Calculated properties

[r2SCAN+U] Li2VF4 in Imma: maximum magnetic moment on an individual atom = 2.23 Bohr magnetons, saturation magnetization = 0.00 T, energy of the lowest non-ferromagnetic order relative to the ferromagnetic state = -55 meV per magnetic atom